Simulation summary

We ran DFT (r2SCAN) on a (100)-oriented surface of lanthanum ruthenium germanide LaRuGe<sub>3</sub> (Pm-3n, #223) and found that its surface energy is 1.06 J/m2.
We ran DFT (r2SCAN) on the (20-21) surface of Ba2RhPd (P-3m1) and found that its surface energy is 0.60 J/m2.
We ran DFT (r2SCAN) on Ca4SnSe2S3 (Cmcm) and found that its formation energy per atom is -1.99 eV/atom.
When intermetallic Fe<sub>4</sub>Co<sub>3</sub>Ir (Im-3m, #229) is calculated with DFT (r2SCAN), the shear elastic modulus is 104 GPa and the Young's modulus E is 267 GPa.
We ran DFT (r2SCAN) on intermetallic Sr<sub>5</sub>La<sub>2</sub>Pd<sub>17</sub> (P3m1, #156) and found that its shear elastic modulus is 37 GPa and its Young's modulus E is 99 GPa.
When BaAl<sub>2</sub>Si<sub>3</sub>S<sub>10</sub> (P4/mcc, #124) is calculated with r2SCAN+rVV10, the V/N is 26.2 Å^3/atom.
When the point defect F<sub>i</sub> in TaBO<sub>4</sub> (I4<sub>1</sub>/a, #88) is calculated with the study of a defect (r2SCAN, against HSE06's band edges), the defect formation energy (DFE) with E<sub>F</sub> at the center of the band gap, under defect-favoring growth conditions is 5.78 eV and the F_i formation energy (E<sub>F</sub> at midgap, elemental F reference) is 2.91 eV.
When Cs<sub>16</sub>Li<sub>16</sub>Co<sub>7</sub>O<sub>27</sub>(BO<sub>3</sub>)(O<sub>2</sub>) (P1, #1) is calculated with r2SCAN+U, the shear elastic modulus is 19 GPa and the Young's modulus E is 49 GPa.
We ran hybrid DFT (HSE06) on the lanthanum nickel oxide La<sub>9</sub>Ni<sub>5</sub>O<sub>19</sub> (Fmm2, #42) (remark: the magnetic order is undecided) and found that its maximum local magnetic moment is 1.64 μ_B and its volume magnetization μ<sub>0M</sub> is 0.02 T.
We ran DFT (r2SCAN) on a (10-14)-oriented surface of CaPa<sub>2</sub>CO<sub>4</sub> (R-3m, #166) and found that its surface energy is 0.87 J/m2.
We ran DFT (r2SCAN) on ordered TiGe<sub>0.25</sub>Si<sub>1.75</sub> (P-1, #2) and found that its V/N is 14.4 Å^3/atom.
When a (100)-oriented surface of V<sub>47</sub>CrGa<sub>15</sub>BC<sub>16</sub> (Pm, #6) is calculated with DFT (r2SCAN), the surface energy is 2.87 J/m2.